Ni3Pt4In (#47) | r2SCAN meta-GGA | net moment: 0.4 μB per atom
La2CoRh3Pt6 (C2/m) | HSE06 hybrid DFT (remark: not the ground state) | net moment: 0.2 μB per atom
GdAlO3 perovskite (Pnma) | HSE06 hybrid DFT | net moment: 1.4 μB per atom
K2MnHgCl6 (#2) | r2SCAN meta-GGA (remark: not the ground state) | net moment: 0.5 μB per atom
Ce2Cu2O2TeS (#74) | SOGGA | net moment: 0.2 μB per atom
TlFeBr4 (Pnna), (001) surface, 10.1 Å film | HSE06 hybrid DFT (remark: not the ground state) | net moment: 0.8 μB per atom
CoFe, (110) film, approximately 8 Å thick, with Pt on the outermost Fe sites | DFT (PBEsol) | net moment: 1.6 μB per atom
BaNbRhO6 (11-20) surface (#149), 7.9-Å-thick slab | HSE06 hybrid DFT | net moment: 0.1 μB per atom
CaCu3Ge4O12 (#204) | HSE06 hybrid DFT | net moment: 0.1 μB per atom
MnCoNi2 (100) surface (#139), 6.9-Å-thick slab | DFT (PBEsol) | net moment: 1.5 μB per atom
YHfSb, (100) film, about 8 Å thick (on the ordered crystal's own axes), with Gd for the outermost Y | DFT (PBEsol) | net moment: 1.3 μB per atom
MnNi3Zn2 (P-3m1), (10-10) surface, 7.0 Å film | HSE12 | net moment: 1.1 μB per atom
Fe5PtPdNi3 (#38) | DFT (PBEsol) | net moment: 1.6 μB per atom
B2 NiMn | AM05 | net moment: 2.2 μB per atom
Fe4CoPt2Ni (110) surface (#99), 9.4-Å-thick slab | DFT (PBEsol) | net moment: 1.8 μB per atom
CaMnOS (100) surface (#36), 3.7-Å-thick slab | HISS (remark: not the ground state) | net moment: 1.2 μB per atom
Sr2FeO3Br (P4/nmm), sheet, 1 layer | rev-vdW-DF2 | net moment: 0.6 μB per atom
CoPt2 (P-62m), (10-10) surface, 18.9 Å film | HSE06 hybrid DFT | net moment: 1.0 μB per atom
Ti2ZrMoS8 (#12) | r2SCAN meta-GGA | net moment: 0.2 μB per atom
Ba3MnN3 (P63/m), (0001) surface, 13.6 Å film | r2SCAN meta-GGA (remark: doubtful) | net moment: 0.2 μB per atom
U2O2Te (101) surface (#139), 7.4-Å-thick slab | r2SCAN meta-GGA | net moment: 1.2 μB per atom
gadolinium disulfide (#14) | DFT (PBEsol) | net moment: 2.3 μB per atom
Co3Pt2Al, (110) film, thickness ≈ 8 Å, indexed as {110} in the underlying tetragonal cell, Mn substituted for the outermost Al | DFT (PBEsol) | net moment: 1.1 μB per atom
MnFe2Co (#187) | DFT (PBEsol) | net moment: 0.3 μB per atom
HfCrP, (001) film, about 8 Å thick, with Nb for the outermost Hf | DFT-LDA | net moment: 0.0 μB per atom
Mn2Pd6Ag (#12) | DFT (PBEsol) (remark: not the ground state) | net moment: 1.0 μB per atom
ZnMoF6 (C2/m), sheet, 1 layer | r2SCAN meta-GGA | net moment: 0.2 μB per atom
CuRuBr6 (#12), sheet, 1-layer | HSE06+D3(BJ) | net moment: 0.4 μB per atom
Co3In2O8 (C2/m), (110) surface, 4.9 Å film | r2SCAN meta-GGA | net moment: 0.4 μB per atom
Co4Pd3Pt (#8) | BEEF-vdW | net moment: 1.1 μB per atom
AuCoF6 (#2), sheet, 3 layers thick | rVV10 | net moment: 0.5 μB per atom
NiRhF6 (10-10) surface (#148), 5.7-Å-thick slab | DFT-LDA | net moment: 0.4 μB per atom